{"compound": "ordered MoS0.75Te1.25", "space_group": "Pm, monoclinic", "system": "+3% (001) biaxial strain, out-of-plane dimension fixed", "method": "PBE+D3(BJ)", "remark": "doubtful", "energy difference ΔE with respect to the unstrained lattice [meV/atom]": 21.44}
{"compound": "ZrTi2Mo2N5", "space_group": "C2/m, monoclinic", "system": "(001) biaxial strain, ε = -3%", "method": "r²SCAN", "average DOS within approximately ±0.2 eV of the Fermi level [states/eV per atom]": 0.420, "energy difference ΔE with respect to the unstrained lattice [meV/atom]": 39.75, "average in-plane stress (tensile positive) [GPa]": -21.29}
{"compound": "MgCdCu4Si2Se8", "space_group": "Pm", "system": "+2% biaxial strain in the (001) plane, other dimensions held", "method": "GGA-PBEsol", "average nearest-neighbor distance ⟨dNN⟩ [Å]": 2.386, "minimum distance from Cd to its nearest neighbors [Å]": 2.650, "d_max from Cd to its first coordination shell [Å]": 2.707}
{"compound": "NiAuSn8", "space_group": "C222", "system": "+3% biaxial strain in the (001) plane, other dimensions held", "method": "GGA-PBE", "calculated energy gap [eV]": 0.00}
{"compound": "ordered Si0.5Ge0.5", "space_group": "Pmna, orthorhombic", "system": "(001) biaxial strain, ε = -3%", "method": "Tersoff (force field)", "average volume per atom [Å^3/atom]": 20.5}
{"compound": "InGaO3", "space_group": "R3c, rhombohedral", "method": "GGA-PBEsol", "lowest Γ-point phonon frequency excluding acoustic modes (imaginary reported as negative) [cm⁻¹]": 133.7, "orientationally averaged electronic relative permittivity εr,∞": 4.782, "orientationally averaged refractive index in the long-wavelength limit": 2.187}
{"compound": "CoAl3", "space_group": "P4/mmm, tetragonal", "system": "(001) biaxial strain, ε = +2.4%", "method": "DFT-LDA", "remark": "without LO-TO splitting", "ω_max(Γ) [cm⁻¹]": 320}
{"compound": "barium diiodide", "space_group": "P-62m, hexagonal", "method": "PBEsol+D3(BJ)", "calculated direct gap Eg,dir [eV]": 2.649}